{"compound": "an O vacancy in amorphous In-Ga-Zn oxide (In:Ga:Zn = 1:4:1)", "system": "Fermi level at the conduction band minimum, against ½O2", "method": "HISS", "remark": "a learned potential made the glass; not checked against measurements", "spread (σ) between samples of the lowest formation energy plus long-range migration barrier, charge +2 [eV]": 0.36}